* amorphous multicomponent oxide with In, Ga and Zn cations in a mole ratio of 2:3:1, O atom (bonded to 1 In, 1 Ga and 1 Zn; to 1 In, 1 Ga and 2 Zn without the defect; 2.39 Å from the defect) at interstitial H (charge -1; as a hydroxyl; nearest metals Zn at 2.3 Å, Zn at 2.4 Å, Ga at 2.5 Å, Ga at 2.6 Å and Zn at 2.7 Å): LAK on r²SCAN geometries (remark: such values missed their lab check; a learned potential made the glass; metals trap two of the electrons, and in HSE06 such forms are almost never as stable as charge +1) quadrupole coupling C_Q of ¹⁷O 5.08 MHz
* α-cristobalite SiO$_{2}$(101) with 4.9 × 10¹⁴ F atoms per cm², ligand transfer F* + B(CH3)3 → CH3* + BF(CH3)2, which hands CH3 to a top Si atom (originally bonded to 3 O and 1 F), 1.63 nm² surface cell: transition-state theory on rev-vdW-DF2//r²SCAN+rVV10 (remark: r2SCAN+rVV10 missed its lab check on barriers) log10 of the rate of crossing the barrier in s⁻¹ (from the gas at 1 Torr, per free site, 150 °C) -19.6, log10 of the rate of crossing the barrier in s⁻¹ (from the gas at 1 Torr, per free site, 250 °C) -16.0, log10 of the rate of crossing the barrier in s⁻¹ (from the gas at 1 Torr, per free site, 350 °C) -13.6, log10 of the rate constant of crossing the barrier in s⁻¹ (from the adsorbed state, 150 °C) -10.8, log10 of the rate constant of crossing the barrier in s⁻¹ (from the adsorbed state, 250 °C) -6.8, log10 of the rate constant of crossing the barrier in s⁻¹ (from the adsorbed state, 350 °C) -4.1
* amorphous Ni$_{50}$Ta$_{50}$ with one added Pd atom, seeded in the largest open-volume sites and relaxed, site-averaged: DFT-r2SCAN (remark: a learned potential made the glass) Bader charge of Pd (at rest) -1.00 e, Bader volume of Pd (at rest) 17.4 Å³, magnetic moment of Pd (at rest) 0 μB, distance from Pd to its nearest atom (at rest) 2.49 Å
* interstitial O atom in the vicinity of the a-HfO$_{2}$/a-SiO$_{2}$ interface, 3.4 Å from interface 2 in a-HfO$_{2}$, bonded to 2 O for q = +2 and to 4 Hf for q = -2: DFT-r2SCAN (remark: one site in one model; includes a wider rearrangement of the stack; the defect moves or rebonds away from this site; the same calculation in HSE06 missed its lab check) transition level above valence band of amorphous HfO2 (0/-2) 1.31 eV
* adsorbate-free Mo (110) facet, reacted SiH3Cl (split into SiH2 (on Mo), H (on Mo) and Cl (on Mo)), surface coverage 0.89 nm⁻²: r²SCAN on r²SCAN+rVV10 geometries (remark: other products may be lower) work function with the adsorbate 4.56 eV
* the second intermediate in the aqueous cleavage of the Si-Ge bond of Si(GeH3)(SiH3)(OH)-GeH3 (a cluster model of SiGe) by HF, 3 further explicit waters, etchant at 1 mol/L, associative path; at this point: with the bond broken and a new group on the center: ωB97M-V/SMD//B3LYP-D4 intrinsic atomic orbital charge on the central Si 1.13 e, intrinsic atomic orbital charge on the leaving Ge -0.32 e, Si-F Wiberg bond order (new bond) 0.59
* a-GaZnO (Ga:Zn = 1:2), Zn atom (bonded to 4 O at 1.91 to 2.10 Å), defect-free, melt-quenched sample 4: LAK on r²SCAN geometries (remark: such values missed their lab check; a learned potential made the glass) quadrupole coupling C_Q of ⁶⁷Zn 34.9 MHz
* C$_{2}$H$_{4}$ on freestanding 1L-WSe$_{2}$, 0.66 intact molecules per nm²: r²SCAN+rVV10 deformation energy of the surface 0.00 eV, deformation energy of the adsorbate 0.00 eV, interaction energy of the deformed adsorbate and surface -0.19 eV, nonlocal dispersion term of the adsorption energy -0.14 eV, zero-point energy change on adsorption 0.02 eV, highest harmonic wavenumber of the adsorbate 3217 cm-1
* cleavage of the Ge–O bond by HF in water for the Ge(OH)$_{3}$-OGe(OH)$_{3}$ cluster model of GeO$_{2}$, etchant at 1 mol/L, no additional explicit waters, associative path: ωB97M-V/SMD//B3LYP-D4 (remark: this method missed its lab check) Gibbs energy of the reactant complex relative to the separated reactants (25 °C) -0.5 kJ/mol, Gibbs energy of the first transition state relative to the separated reactants (Ge-F forms and H transfer, 25 °C) 48.3 kJ/mol, Gibbs energy of the intermediate relative to the separated reactants (adduct, 25 °C) -10.6 kJ/mol, Gibbs energy of the second transition state relative to the separated reactants (Ge-O breaks and H transfer, 25 °C) 63.2 kJ/mol, Gibbs energy of the product complex relative to the separated reactants (25 °C) -3.8 kJ/mol
* amorphous In-Ga oxide (In:Ga = 2:1), O atom (bonded to 1 In and 2 Ga at 1.88 to 2.14 Å), defect-free, quenched sample 7: LAK on r²SCAN geometries (remark: such values missed their lab check; a learned potential made the glass) quadrupole coupling C_Q of ¹⁷O 5.26 MHz
* otherwise H-saturated Si(110) surface, band of the antisymmetric Ge-H stretch of GeH3 bonded to Ge (2 modes per cell) at the reacting site after the step Ge2H6(g) → GeH3* + GeH3* (at two bonded surface atoms (bare Ge and bare Ge)), cell area 1.3 nm²: rev-vdW-DF2 (remark: the product may have lower forms) mean length of the stretching bonds 1.544 Å
* S on N's site with added H near the interface of Si3N4 on the polar faces of GaN, Ga-face GaN(0001)/Si$_{3}$N$_{4}$, interface no. 1, 3.9 Å on the GaN side: DFT-HSE06 (remark: one site in one model; this method missed its lab check) isotropic Ga-69 hyperfine coupling of the atom with the most spin (charge state +1) 1862.6 MHz
* a-InGaO (In:Ga = 3:1), O atom (bonded to 3 In; to 4 In without the defect; 2.94 Å from the defect) at an O vacancy holding one H (charge +1; as H on metal; the missing O was bonded to 4 In; nearest metals In at 2.2 Å, In at 2.3 Å, In at 2.3 Å, In at 2.4 Å and In at 3.6 Å): DFT-r2SCAN (remark: not checked against measurements; a learned potential made the glass; without the cell's charged background, about 0.2 eV higher per unit of positive charge; with the core hole its sign may differ) initial-state O 1s binding-energy shift (relative to its element's mean in the defect-free film) -0.34 eV, initial-state O 1s binding-energy shift (relative to the same atom without the defect) -0.35 eV
* amorphous multicomponent oxide with In, Ga and Zn cations in a mole ratio of 1:2:1, In atom (bonded to 4 O; to 5 O without the defect; 2.44 Å from the defect) at an O vacancy (charge +2; the missing O was bonded to 2 In and 1 Ga; nearest metals Ga at 2.4 Å, In at 2.4 Å, In at 2.4 Å, Zn at 3.0 Å and In at 3.6 Å): HSE06 on r²SCAN geometries (remark: such values missed their lab check, which had only other elements; a learned potential made the glass) quadrupole coupling C_Q of ¹¹⁵In -332 MHz
* the reaction Rh(MeCp)(chd)* → Rh(MeCp)* + chd* on Rh(111) precovered with 7.6 CO per nm², 1.57 nm² cell, chd: 1,3-cyclohexadiene: harmonic transition-state theory on optB88-vdW//rev-vdW-DF2 (remark: the same calculation in rev-vdW-DF2 missed its lab check on clean surfaces' barriers; the barrier may be too high, as the path starts above the reactants' lowest state; any barrier to entering the layer is left out; may be too fast, as any rise to the separated fragments isn't counted) log10 of the reaction probability per collision from the gas (300 °C, if the layer doesn't block it) 0.0
* wurtzite Al$_{0.75}$Sc$_{0.25}$N alloyed with Ca at 2.08% of the metal sites and O at 2.08% of the non-metal sites, fully relaxed Al$_{35}$Sc$_{12}$CaN$_{47}$O supercell, one special quasi-random structure: r²SCAN+rVV10 mean Bader charge of Al 2.50 e